Within PBEsol on HSE06 geometries, a N antisite on the Al site in wurtzite AlN (charge +3, spin 1/2, about Cs symmetry, nucleus: N with 4 Al at 1.86 to 1.91 Å, 2.9 Å from the atom with the most spin, mean of 2 alike) is found to have an isotropic hyperfine parameter A_iso of ¹⁴N of 2.43 MHz, a nitrogen-14 anisotropic hyperfine parameter (A∥ − a)/2 of 3.04 MHz, an e²Qq/h (¹⁴N) of -0.14 MHz and a N↑ − N↓ in the atom's Voronoi cell of 0.056 electrons.
Within DD-PBE0 on HSE06 geometries, a C-on-Si substitution neighboring a B-on-Si substitution in β-Si3N4 (space group P63/m, #176) (charge +1, spin 1, about Cs symmetry, nucleus: N with 1 B at 1.61 Å and 1 Si at 1.81 Å, with the most spin) is found to have an isotropic hyperfine parameter A_iso of ¹⁴N of 26.0 MHz, a nitrogen-14 anisotropic hyperfine parameter (A∥ − a)/2 of -20.1 MHz, an e²Qq/h (¹⁴N) of -3.27 MHz and a N↑ − N↓ in the atom's Voronoi cell of 1.547 electrons.